Calculated properties

ωB97M-V//r²SCAN+rVV10 predicts that the reaction O-H* + HfCl4 → O-HfCl3* + HCl at a full inhibitor layer of FC6H4NH2 (bound by FC6H4NH2 + OH* → C6H5NF* + H2O; 3.3 per nm²) on a-HfO2 slab with 6.7 surface OH per nm² (surface cell area 1.19 nm²) (remark: not checked against measurements; one patch of a glass that a learned potential made) has an overall reaction energy, separated reactants to separated products of -0.66 eV. transition-state theory on rev-vdW-DF2//r²SCAN+rVV10 gives the reaction N-H* + Hf(MeCp)2Me(OMe) → N-Hf(MeCp)2Me* + MeOH (Hf(MeCp)2Me(OMe) = methoxo(methyl)bis(methylcyclopentadienyl)hafnium) on low-cristobalite SiO2(101) carrying 4.9 surface-bound NH2 species per nm² (1.63 nm² slab cell, gas phase at 10 Pa) (remark: this method missed its lab check on sticking probabilities; the slab has a lower form; the surface is metastable, as it has a lower form) a k_B T² d ln k/dT for the reaction from the adsorbed state at 250 °C of 1.18 eV, a base-10 logarithm of the unimolecular rate constant from the adsorbed state in s⁻¹ at 250 °C of -1.4, a log10 of the rate constant of the reverse reaction in s⁻¹ at 250 °C of 13.0 and a lg of the reactive collision probability at the surface at 250 °C of -13.2. optB88-vdW//r²SCAN+rVV10 gives the reaction Mo(CO)6 → Mo(CO)5* + CO* at a full inhibitor layer of butylphosphonic acid (bound by BuPO3H2 → PC4H10O3* + ½ H2; 5.6 per nm²), less one molecule per cell, on bare (100) face of TiN (surface cell area 1.78 nm²) (remark: not checked against measurements; a surface atom is drawn up, over an unknown barrier; from a constrained structure, not a true saddle; its electronic state is in doubt) a reaction barrier from the adsorbed state of 6.06 eV. r²SCAN+rVV10 gives triisobutylaluminium adsorbed on a full inhibitor layer of butanethiol (bound by BuSH → C4H9S* + ½ H2; 6.1 per nm²), less one molecule per cell, on bare W(110) surface (surface cell area 1.48 nm²) (remark: not checked against measurements; the reference layer relaxed to a lower form) an adsorption energy for molecular (undissociated) adsorption, negative if favourable of -0.72 eV. RPBE//r²SCAN+rVV10 gives an inhibitor layer of butanethiol (bound by BuSH → C4H9S* + ½ H2) on Ru(0001)-(2×2)-O (0.25 ML, hcp sites) (surface cell area 1.76 nm²) (remark: r2SCAN+rVV10 missed its lab check on layers' densities and losses) a differential reaction energy per molecule between coverages of 0 and 0.6 nm⁻² of -0.53 eV.